Calculations on B3N2P (I-4m2) with DFT (PBE) yield a G$_{H}$ of 248.2 GPa, a modulus of elasticity (Hill average) of 565.7 GPa, a second-order elastic constant C$_{11}$ of 588.5 GPa, a second-order elastic constant C$_{12}$ of 50.27 GPa and a second-order elastic constant C$_{13}$ of 130.5 GPa.